Computed values

- ZnInGaSnN4 (space group Pm): HSE06 (remark: doubtful: it includes the strain energy of another functional's geometry) excess enthalpy over a mechanical mixture of Pmm2 ZnGa2SnN4 and Pmm2 ZnIn2SnN4 6.635 meV/atom